{"compound": "Ag4AuTe5", "space_group": "I4/m, #87", "method": "r²SCAN+rVV10", "states at the Fermi level per eV per atom of its element (Ag 4d)": 0.15, "states at the Fermi level per eV per atom of its element (Au 5d)": 0.19, "states at the Fermi level per eV per atom of its element (Te 5s)": 0.012, "states at the Fermi level per eV per atom of its element (Te 5p)": 0.76}
{"compound": "MnNi3Rh4", "space_group": "Pmma, #51", "method": "r²SCAN", "states at the Fermi level per eV per atom of its element (Mn 3d)": 0.42, "states at the Fermi level per eV per atom of its element (Ni 3d)": 1.09, "states at the Fermi level per eV per atom of its element (Rh 4d)": 0.98}